DFT results

crystal	space group	theory	frequency of the strongest IR mode [cm⁻¹]	intensity of the strongest IR band [km/mol]	ΣI_IR [km/mol]	ω_LO,max [cm⁻¹]
MgP3O9	Cc	r²SCAN and HSE06	943	4413	14731	1333